Computed values

At the PBEsol level, randomly placed Zr vacancies in ZrSi2 [Cmcm] (5.9 per 100 lattice sites, or 18% of the Zr sites) shows a typical nearest-neighbour Zr–Zr separation of 3.45 Å, a typical interatomic distance from zirconium to the closest silicon atom of 2.66 Å and a typical nearest-neighbour Si–Si separation of 2.47 Å.

At the r2SCAN ΔSCF on r2SCAN+rVV10 geometries level, an F atom (bonded to Si of the surface) of reacted HF (split into F (on Si) and H (on N)) on pristine (0001) facet of β-phase Si3N4 (coverage 0.67 per nm²) (remark: its lab check passed, but had no case like this; the surface is metastable, as it has a lower form; other products may be lower) shows a F 1s core-electron binding energy (CEBE) from the adsorbate-free substrate's vacuum level on a scale anchored to one measured line of 691.62 eV.